{"formula": "hexagonal TmCo4B", "sg": "#191", "xc": "r2SCAN meta-GGA", "V/N [Å³ per atom]": 12.0}
{"formula": "monoclinic BaPd3Ag9", "sg": "#12", "xc": "r2SCAN meta-GGA", "V/N [Å³ per atom]": 19.0}